PET-OMat-S (machine-learned potential) predicts that YZrIr2Al (I-4m2, no. 119) ([001] axis strained uniaxially by -1.2%) has a volume of 20.0 Å³/atom. r2SCAN gives Cr3N2 (R-3m, no. 166) ([1-100] axis strained uniaxially by -0.8%) a lattice constant c of 21.52 Å, a density of 7.037 g/cm³, a mean distance to the nearest neighbour of 1.963 Å, a shortest distance from N to its first shell of neighbours of 1.950 Å, a longest distance from N to its first shell of neighbours of 2.022 Å and a mean transverse strain of 0.178 %. PBEsol gives ScInN2 (R3m) (-1.5% biaxial strain in the (0001) plane) an energy relative to the unstrained cell of 6.004 meV/atom and a mean in-plane stress, positive in tension of -4.235 GPa. HSE12 gives CaMgGe3 (Pmn21, no. 31) a calculated band gap of 0.00 eV. r2SCAN gives SnGe5C2 (Cmm2) a lowest optical phonon at the zone centre (negative if imaginary) of 87.79 cm⁻¹. HSE06 gives V10InGa (C2/m) (-1% biaxial strain in the (100) plane) a calculated band gap of 0.00 eV. HSEsol predicts that Sc2ZnAl (Fm-3m, no. 225) has a density of states within about 0.2 eV of the Fermi level of 0.409 states/eV per atom and a mean Fermi velocity of 5.090 10⁵ m/s. HSE12s predicts that LaAuGa6 (P4/mmm, no. 123) (at a pressure of 5 GPa) has a density of states within about 0.2 eV of the Fermi level of 0.180 states/eV per atom. HSEsol gives La3Ga2 (I4/mmm, no. 139) (+3% equibiaxial strain in (001), other strain components zero) a density of states within about 0.2 eV of the Fermi level of 1.017 states/eV per atom, an energy relative to the unstrained cell of 13.80 meV/atom and a mean in-plane stress, positive in tension of 2.636 GPa. PET-OMAD-S (machine-learned potential) predicts that SrCa2Zn (P4mm) has a lowest optical phonon at the zone centre (negative if imaginary) of 76.96 cm⁻¹. SevenNet-0 (machine-learned potential) gives ScFeO3 (Amm2) (remark: not the ground state) a volume of 13.3 Å³/atom. r2SCAN predicts that Ga7PAs5Sb (R3m, no. 160) has a formation energy of -0.41 eV/atom. HISS+SOC predicts that SrSb2O4 (C2/m) has a calculated smallest direct gap of 4.618 eV. AM05 predicts that ZrTi2Ru3 (P4/mmm, no. 123) has a volume of 15.1 Å³/atom. PBEsol predicts that CsLaSSe (R3m, no. 160) has a static dielectric constant of 13.1. r²SCAN+D3(BJ) predicts that N2SeS2O2 (C2/c, no. 15) (at a pressure of 0.5 GPa) has a longest distance from Se to its first shell of neighbours of 1.813 Å and a change in volume of -3.546 %. HISS predicts that Zn5S3Te2 (I-4m2) has a calculated smallest direct gap of 2.487 eV. MACE-MPA-0 (machine-learned potential) gives Al3PAs2 (I4/mmm, no. 139) a shear modulus (Hill average) of 42.49 GPa, a Young's modulus (Hill average) of 109.7 GPa, an elastic constant C11 of 149.2 GPa, an elastic constant C12 of 76.40 GPa, an elastic constant C13 of 50.17 GPa and an elastic constant C33 of 139.6 GPa. TM gives scheelite-type LaAsO4 a calculated smallest direct gap of 4.200 eV. PET-OMAD-S (machine-learned potential) predicts that SrCaRh4Sn4 (Cmmm, no. 65) (remark: without LO-TO splitting) has a highest zone-center phonon frequency of 232 cm-1. rVV10 gives WVS3Te (P3m1, no. 156) a lowest optical phonon at the zone centre (negative if imaginary) of 21.97 cm⁻¹. r²SCAN+D3(BJ) predicts that WMo3SSe7 (P3m1, no. 156) (at a pressure of 6 GPa) has a lattice constant a of 3.227 Å, a lattice constant c of 24.47 Å, a density of 7.951 g/cm³, a mean distance to the nearest neighbour of 2.484 Å, a shortest distance from S to its first shell of neighbours of 2.397 Å and a longest distance from S to its first shell of neighbours of 2.397 Å. SOGGA predicts that K5H4Cl (Immm, no. 71) has a static dielectric constant of 8.9. PBEsol gives AgMnO2 (P2/c, no. 13) (in the NaMnO2 lattice) a net magnetic moment of 0.00 μB/atom. r2SCAN gives K (Im-3m) (+2% biaxial strain in the (001) plane) a resistivity from phonons at 300 K (in the basal plane) of 3.916 μΩ cm, a resistivity from phonons at 300 K (along c) of 3.811 μΩ cm, an electron-phonon coupling constant λ of 0.115 and an electrons' mean free path at 300 K of 59.74 nm. As measured, unstrained K (Im-3m) has a resistivity of 6.15 μΩ cm (273 K) and an electron–phonon coupling constant of 0.13 (recommended thermodynamic lambda). As measured, unstrained K (bcc, Im-3m) has a resistivity of 6.1 μΩ cm (273 K). PET-MAD-S 1.6 (machine-learned potential) predicts that MgTiF6 (Fm-3m, no. 225) has a formation energy of -3.79 eV/atom. HISS predicts that MgCu2SiSeTe3 (Cm) (+0.75% biaxial strain in the (001) plane) has a lowest optical phonon at the zone centre (negative if imaginary) of 55.99 cm⁻¹. PBEsol gives InGaN2 (P3m1) (at 3 GPa) (remark: without LO-TO splitting) a highest zone-center phonon frequency of 663 cm-1. rVV10 gives GaSBr (C2/m, no. 12) (in the AlSBr lattice) (remark: without LO-TO splitting) a highest zone-center phonon frequency of 344 cm-1. PBEsol predicts that ZrGeO4 (I41/amd, no. 141) has an elastic Debye temperature of 582.0 K. DD-RSH-CAM predicts that Pb2CdS3 (Immm) (+4.5% biaxial strain in the (001) plane, other dimensions held) has a calculated smallest direct gap of 1.767 eV. HSE06 gives Sr2Ca4TeSe5 (C2/m, no. 12) a formation energy of -2.15 eV/atom.